Calculated properties

With PBEsol, we obtain for tetragonal Al₂GaP₃ [I4̄m2] an elastic constant C13 of 64.34 GPa, an elastic constant C33 of 129.6 GPa, an elastic constant C44 of 61.40 GPa, a Poisson's ratio (Hill average) of 0.266, a Vickers hardness (empirical estimate) of 7.237 GPa and a longitudinal speed of sound in a polycrystal of 7.140 km/s.